First-principles data

formula, symmetry, case, functional, calculated band gap Eg [eV], lab value
tetragonal Ir₂PdGa, #123, with the lattice vectors of Ir₂NiGa, DFT (PBEsol), 0.0, -
tetragonal Co₄NiPtGa₆, #139, -, r²SCAN+rVV10, 0.0, -
monoclinic PtNiS₄, #12, -, HISS+SOC, 0.0, -
orthorhombic Sc₂Ni₂Si, #71, "-2.25% biaxial strain parallel to (001), zero out-of-plane strain", HSE06 hybrid DFT, 0.0, -
tetragonal SrRhSn, #129, -, HSE06 hybrid DFT, 0.0, -
monoclinic MgHfSiO₅, #9, -, r²SCAN+D3(BJ)-ATM, 5.1, -
LiNbO3-type MgTiO3, R3c, +2% biaxial strain in the (10-10) plane, r2SCAN meta-GGA, 3.8, "unstrained MgTiO3 (geikielite, R-3): band gap = 3.7 eV"
monoclinic SrTa₂S₅O, #8, +1% uniaxial deformation along [001], WC, 1.3, -
calcite-type cadmium carbonate, -, external pressure of 3 GPa, M08-HX, 8.3, -
orthorhombic NiInSn, #46, -, HSE12s, 0.0, -
tetragonal Li₂InGaTe₄, #82, external pressure of 8 GPa, r²SCANh, 2.4, -
Rb3TeF, Pm-3m, "+3% biaxial strain in the (001) plane, other dimensions held", mBJ, 3.7, -
rhombohedral LaSc₂Ga₂N₅, #166, -, GW (G0W0 from r²SCAN), 0.6, -
IrN2, P21/c, "+2.4% biaxial strain in the (010) plane, other dimensions held", HISS, 1.3, -
monoclinic In₄S₅Te, #12, -, HSE06 hybrid DFT, 0.2, -
CuF3, P6322, -1% biaxial strain in the (10-10) plane, sX-LDA, 0.3, -